First-principles data

| crystal | space group | system | theory | remark | result |
|---|---|---|---|---|---|
| N2H4 adsorbed on a free monolayer of MoS2, with one top S in 16 missing | - | coverage 0.72 per nm², intact | r2SCAN+rVV10 | not checked against measurements | adsorption energy (negative if bound) -0.44 eV |
| RuSi | Pm$\bar{3}$m, cubic | argon interstitial defect (Ar$_\text{i}$), most stable configuration, Ar on the site of a displaced Si atom, 8 Ru and 7 Si neighboring Ar, host Si left off lattice positions | r2SCAN meta-GGA | - | Bader charge of Ar -0.18 e; Bader volume of Ar 12.9 Å³ |
| amorphous indium-gallium oxide (1:1 In:Ga) | - | O atom (bonded to 2 In and 1 Ga; 2.58 Å from the defect) at an O vacancy with one H 3.4 Å away (charge -1; as H on metal; the missing O was bonded to 3 In and 1 Ga; the metals nearest to the vacant site are In at 1.5 Å, In at 2.0 Å, Ga at 2.2 Å, In at 3.3 Å and Ga at 3.6 Å) | r2SCAN meta-GGA | not checked against measurements; a learned potential made the glass; metals trap two of the electrons, and in HSE06 such forms are almost never as stable as charge +1; without the cell's charged background, about 0.2 eV higher per unit of positive charge; with the core hole its sign may differ | initial-state O 1s binding-energy shift (relative to its element's mean in the defect-free film) -0.04 eV; initial-state O 1s binding-energy shift (relative to the same atom without the defect) 0.23 eV |
| Ru substituting for Co at the Σ9 (221)[1-10] symmetric tilt grain boundary in fluorite CoSi2 | - | 0.79 solute atoms per nm² | PBEsol + Landauer transport | the same calculation in r2SCAN missed its lab check on pure metals' clean boundaries; may not be converged | specific resistance added to the clean boundary's -0.1 fΩ m²; specific resistance 1.80 fΩ m²; mean electron reflection probability 59.6 %; Landauer conductance per area 0.3312 ×10¹⁵ S/m² |
| Ga dangling bond with N_3 back-bonding and an added H, near the Si$_{3}$N$_{4}$/GaN interface on the polar faces | - | depth 0.6 Å in the GaN, Ga-polar (0001) face against Si$_{3}$N$_{4}$, interface 1 | TASK | one site in one model; a lower structure may be missing; the passivant doesn't stay bonded at the defect; a form with H as a separate proton is probably lower; the defect moves or rebonds away from this site; the same calculation in HSE06 missed its lab check | transition level above valence band of GaN (0/-2) 2.71 eV |
| gaseous B(SH)3 | - | name: tris(sulfanyl)borane | binary-encounter-Bethe (BEB) theory on G0W0 levels//ωB97X-D3(BJ) | this method missed its lab check | peak total electron-impact ionization cross section 14.4 Å² |
| HfSiO4 | I41/amd | F on O's site next to Y on Hf's site, charge +1, spin 1/2, about Cs symmetry, nucleus: Hf with 8 O at 2.04 to 2.27 Å, 2.27 Å from the atom with the most spin | DD-PBE0 on HSE06 geometries | - | net spin on the atom (in its Voronoi cell) -0.009 electrons |
| silicon vacancy close to the Si(001)/Al$_{2}$O$_{3}$ interface | - | 0.2 Å into the Si from interface 1, the upper (001) face of Si against Al2O3, at a site bonded to 2 O + 2 Si | r2SCAN meta-GGA | one site in one model; one charge is only metastable; includes a wider rearrangement of the stack; the carrier is trapped on other atoms nearby; its rebonding leaves an atom further out short of a bond; the same calculation in HSE06 missed its lab check | transition level above valence band of Si (0/-2) 1.28 eV |
| hydroxylated bixbyite Y2O3(111), with 3.1 bridging OH per nm² | - | reaction O-H* + WF6 → O-WF5* + HF (first ligand exchange), 1.94 nm² cell | transition-state theory on ωB97M-V//r2SCAN+rVV10 | r2SCAN+rVV10 missed its lab check on barriers; a higher saddle may lie on the way; a more strongly bound state lies off this path; other bonds change too | log10 of the rate constant of crossing the barrier in s⁻¹ (from the adsorbed state, 100 °C) -10.2; log10 of the rate constant of crossing the barrier in s⁻¹ (from the adsorbed state, 200 °C) -5.4; log10 of the rate constant of crossing the barrier in s⁻¹ (from the adsorbed state, 300 °C) -2.2; log10 of the rate constant of crossing the barrier in s⁻¹ (from the adsorbed state, 400 °C) -0.1 |
| amorphous gallium-zinc oxide (1:5 Ga:Zn) | - | Zn atom (bonded to 4 O at 1.90 to 2.07 Å) (the lower in coupling of 2 such), melt-quench model no. 3, without defects | r2SCAN meta-GGA | such values missed their lab check; a learned potential made the glass | quadrupole coupling C_Q of ⁶⁷Zn 21.9 MHz; field-gradient asymmetry η 0.47 |
| reaction Ru(acac)2(CO)2* → Ru(CH3C(O)CHC(CH2)O)(acac)(CO)2* + H* on Al/Ru-terminated RuAl(110) | - | acac: acetylacetonate | rev-vdW-DF2 | this method missed its lab check | activation barrier from the adsorbed reactant 0.06 eV; energy of the transition state relative to the gas-phase reactant -3.04 eV |
| wurtzite GaN | P6$_{3}$mc, hexagonal | manganese substituting for gallium complexed with boron substituting for gallium (Mn$_\text{Ga}$–B$_\text{Ga}$), q = -1, S = 5/2, approximately C1 symmetry | PBEsol on HSE06 geometries | - | net spin on all the B atoms 0.01 electrons; net spin on all the Ga atoms 0.16 electrons; net spin on all the Mn atoms 4.35 electrons; net spin on all the N atoms 0.47 electrons |
| bilayer of α-In$_{2}$Se$_{3}$-type In$_{2}$S$_{3}$ (fourfold side up) on α-In$_{2}$Se$_{3}$-type In$_{2}$S$_{3}$ (fourfold side down) sliding from AbBcA BaCcB to AbBcA CbAaC stacking | - | strain: +2% biaxial, stacking order: bottom → top, anions: uppercase | DFT-LDA | not checked against measurements | lattice constant (fixed at the lone layer's with this strain) 3.901 Å; change in the electrostatic potential step (vacuum above minus below) -20.4 mV; switchable 2D polarization (half the magnitude of the change in the vertical dipole per area) 0.090 pC/m; peak interlayer shear stress 462 MPa; 2D elastic constant C11 of one layer 74.3 N/m; 2D elastic constant C12 of one layer 27.4 N/m |
| reaction NiCp(NO)* → Ni(NO)* + (Cp)* on Al/Ni-terminated NiAl(110) precovered with 12.8 Al per nm² | - | simulation cell of 0.94 nm² in the surface plane | r2SCAN+rVV10//rev-vdW-DF2 | the same calculation in rev-vdW-DF2 missed its lab check on clean surfaces' barriers; the surface itself rearranges; the clean surface was searched harder than the layer; it binds differently on the clean surface | energy of the transition state less that on the clean surface, both relative to the gas -2.74 eV |
| Rh(EtCp)(cod) adsorbed on Rh(111) precovered with 7.6 O per nm² | - | 1.57 nm² cell, cod: 1,5-cyclooctadiene | rev-vdW-DF2 | includes a transfer of charge that depends on the cell, and is probably overstated; the layer has a lower arrangement that the search missed; the search may have missed a lower arrangement of the layer | longest C-C bond length within the adsorbate 1.54 Å; longest Rh-C bond length within the adsorbate 2.25 Å |
| 4H-SiC | P63mc | Au on Si's site, 4H polytype, charge -2, spin 1/2, on the hexagonal site of Si, about Cs symmetry, nucleus: Si with 4 C at 1.80 to 1.91 Å, 3.07 Å from the atom with the most spin, mean of 2 alike | DD-PBE0 on HSE06 geometries | - | net spin on the atom (in its Voronoi cell) 0.009 electrons |
| HfO$_{2}$ (polar orthorhombic Pca2₁) doped with Er on 6.25% of the cation sublattice and charge-balanced by vacancies on 1.56% of O sites | - | biaxially strained (-2%) (111) film, single Hf$_{30}$Er$_{2}$O$_{63}$ SQS, coherent polarization reversal by exchange of the polar and nonpolar spacer layers | r2SCAN meta-GGA | the same calculation in r2SCAN+rVV10 missed its lab check; real films switch at far lower fields | intrinsic coercive field from the path's steepest slope (forward) 11.9 MV/cm; intrinsic coercive field from the path's steepest slope (backward) 10.4 MV/cm |
| bare Ru(0001) | - | band of the scissor of NH2 bonded to two Ru (2 modes per cell) at the reacting site after the step N2H4 → NH2* + NH2* (N2H4 dissociates at its N-N bond), 1.0 nm² cell | rev-vdW-DF2 | not checked against measurements; the product may have lower forms | infrared intensity (per cell, field normal to the surface) 53 km/mol |
| amorphous In-Zn oxide (In:Zn = 1:2) | - | Zn atom (bonded to 5 O; 3.60 Å from the defect) at interstitial H (charge -1; as a hydroxyl; nearest metals Zn at 2.4 Å, Zn at 2.5 Å, In at 2.9 Å, Zn at 3.0 Å and In at 3.1 Å) | HSE06 on r2SCAN geometries | such values missed their lab check; a learned potential made the glass; it may ionize in a larger cell; metals trap two of the electrons, and in HSE06 such forms are almost never as stable as charge +1; includes a lasting rearrangement of the glass | quadrupole coupling C_Q of ⁶⁷Zn -14.8 MHz |
| ZrB$_{2}$ | P6/mmm, hexagonal | gallium substituting for boron (Ga$_\text{B}$), chemical potentials bounded by the elemental phases or spontaneous vacancy formation, competing compounds not considered | optB86b-vdW on r2SCAN geometries | not checked against measurements; may not be converged with the cell's size | solution energy (Zr-rich, Ga from bulk Ga) 1.32 eV; solution energy (B-rich, Ga from bulk Ga) 2.90 eV |
| amorphous In-Ga-Zn oxide (In:Ga:Zn = 1:4:1) | - | O atom (bonded to 1 In, 1 Ga and 2 Zn at 1.82 to 2.24 Å), defect-free, quenched sample 6 | r2SCAN meta-GGA | such values missed their lab check; a learned potential made the glass | quadrupole coupling C_Q of ¹⁷O -2.01 MHz; field-gradient asymmetry η 0.60 |
| Ta(110) surface, no adsorbates or surface termination groups | - | reaction NMe2* → MeN=CH2* + H* (ligand's decomposition on a metal; following HNMe2 → NMe2* + H), 1.23 nm² slab cell | r2SCAN+rVV10 | the saddle may be that of another motion; the starting surface has a lower form | zero-point correction to the activation barrier (from the start of the path) -0.01 eV |
| zinc-blende GaAs | - | tin substituting for gallium complexed with boron substituting for gallium (Sn$_\text{Ga}$–B$_\text{Ga}$), charge state +1, Cs symmetry | r2SCAN meta-GGA | - | mean distance from B to 4 As neighbours (for the defect's B, 64-site cell, one k-point) 2.172 Å; net spin moment 0 μB |
| HfZrO4 | Pc | C on O's site next to Ga on Hf's site, polar orthorhombic phase, Hf and Zr in alternate (001) planes, charge 0, spin 1/2, on the O site with 2 Hf and 1 Zr at a mean 2.11 Å, about C1 symmetry, nucleus: Ga with 3 O at 1.83 to 1.97 Å and 1 C at 1.90 Å, part of the defect, 1.9 Å from the atom with the most spin | DD-PBE0 on HSE06 geometries | this charge is never the stable one; the isotropic part lacks core polarization | isotropic ⁶⁹Ga hyperfine coupling a -221 MHz; axial ⁶⁹Ga hyperfine coupling b (A∥ = a + 2b) 7.60 MHz |
| decomposition of Co(CO)$_{3}$(NO)* to Co(CO)$_{3}$* + NO* on CH$_{3}$-covered Al/Co-terminated CoAl(110) at 4.4 CH$_{3}$/nm² | - | simulation cell of 0.91 nm² in the surface plane | harmonic transition-state theory on r2SCAN+rVV10//rev-vdW-DF2 | the same calculation in rev-vdW-DF2 missed its lab check on clean surfaces' barriers; the layer rearranges into a higher form than its reference, and a lower one may exist; the barrier may be too high, as the path starts above the reactants' lowest state; the saddle has no imaginary mode on a rigid slab; the energy of spin polarization is rev-vdW-DF2's; the slab's lower magnetic state isn't used; may be too fast, as any rise to the separated fragments isn't counted | log10 of the forward rate constant in s⁻¹ (200 °C) 4.2; log10 of the forward rate constant in s⁻¹ (300 °C) 5.8; log10 of the forward rate constant in s⁻¹ (400 °C) 6.8 |
| Be-substituted rocksalt CaO (4 Be_Ca per 16-f.u. cell) | - | one quasi-random realization, no residual stress | r2SCAN+rVV10 | not checked against measurements | energy relative to 0.75 rock-salt CaO + 0.25 wurtzite BeO 306.1 meV per formula unit |
| α-cristobalite SiO2(101) with 4.9 single silanols per nm² | - | band of the rock of CH3 bonded to In (the higher in wavenumber of 2 such; 2 modes per cell) at the reacting site after the step Hf-O-H* + InMe3 → Hf-O-InMe2* + CH4 (earlier: HfCl4 binds at O-H and loses Cl as HCl, then H2O replaces the grafted group's Cl with OH, releasing HCl (three times)), 1.6 nm² cell | rev-vdW-DF2 | not checked against measurements; the product may have lower forms | infrared intensity (per cell, field normal to the surface) 32 km/mol |
| the aqueous cleavage of the Si-H bond of SiH(GeH3)2-H (a cluster model of SiGe) by F⁻ with NH4⁺ | - | 3 further explicit waters, etchant at 1 mol/L, its parts already together, associative path | B3LYP-D4/C-PCM | this method missed its lab check | Gibbs energy rise at 25 °C (between the two points that set ωB97M-V's barrier) 112.7 kJ/mol |
| rutile TiO$_{2}$ | P4$_{2}$/mnm, tetragonal | iridium substituting for titanium (Ir$_\text{Ti}$), charge +2, spin 3/2, about D2h symmetry, nucleus: Ir with 6 O at 1.89 to 1.94 Å, part of the defect and with the most spin | PBEsol on HSE06 geometries | - | net spin on the atom (in its Voronoi cell) 1.351 electrons |
| bare β-Si3N4(0001) | - | C atom (in C6H18N3Si; bonded to 3 H and N; C-N 1.50 Å; one of 4 alike) of reacted SiH(NMe2)3 (split into C6H18N3Si (on N and Si) and H (on N)), coverage 0.67 per nm² | PBEsol ΔSCF on r2SCAN+rVV10 geometries | not checked against measurements; the surface is metastable, as it has a lower form; other products may be lower | core-level C 1s binding-energy shift (relative to C bonded to 3 H and N in gaseous SiH(NMe2)3) 0.08 eV |
| clean InAs(001)-β2(2×4) | - | reaction Si2H6(g) → SiH3* + SiH3* (dissociative adsorption) at the two atoms of one dimer (bare As and bare As), the dimer is a top one, 2.96 nm² cell | RPBE//r2SCAN+rVV10 | not checked against measurements | adsorption energy before reaction (negative if bound) 0.26 eV; reaction energy (from the separated reactants to the product) 0.86 eV |
| single interstitial Mg atom in a-Ru$_{80}$P$_{20}$ | - | optimized from starting points in the largest free-volume pockets, avg. over sites | r2SCAN meta-GGA | not checked against measurements; a learned potential made the glass; other atoms move most in some hops; some hops end in hardly any well | solution energy at the easiest hop's saddle (against bulk Mg) 1.85 eV |